Calculated properties

When CsNa2BiSe4 [I-42m] is calculated with PET-OMat-S (machine-learned potential), the stiffness matrix element C44 is 5.61 GPa, the ν (Hill average) is 0.317, the longitudinal sound speed in the polycrystalline material is 2.438 km/s, the transverse sound velocity vt of the polycrystalline aggregate is 1.262 km/s and the Debye temperature from elastic wave velocities is 127.2 K.